transition-state theory on rev-vdW-DF2//r2SCAN+rVV10 (no better than guessing on published processes) predicts that the initial uptake of tricarbonyl(trimethylenemethane)ruthenium after the inhibitor bis(dimethylamino)dimethylsilane (100 Pa; a full layer wherever it stays) on TiN(111), with a full layer of O in the places of the next N, and H on one O in three versus methylated amorphous SiO2 (a model of SiOCH), with 2.8 Si-CH3 and 1.4 OH per nm² (under 10 Pa of precursor) (remark: this method missed its lab check on sticking probabilities; first steps on ideal surfaces, not a film's selectivity; one patch of a glass that a learned potential made; the limits are for a further step that takes 1 s or no time; the slab may have a lower form; this approach missed its lab check on selectivity; uptake on SiOCH may be too high; uptake on oxidised TiN is rough) has a lower bound of log10 of the oxidized-TiN-to-SiOCH uptake-rate ratio at 150 °C of 5.3, a lower bound of log10 of the oxidized-TiN-to-SiOCH uptake-rate ratio at 350 °C of 2.2, an upper bound of the log10 uptake-rate ratio of oxidised TiN to SiOCH at 150 °C of 6.4 and an upper bound of the log10 uptake-rate ratio of oxidised TiN to SiOCH at 350 °C of 4.4.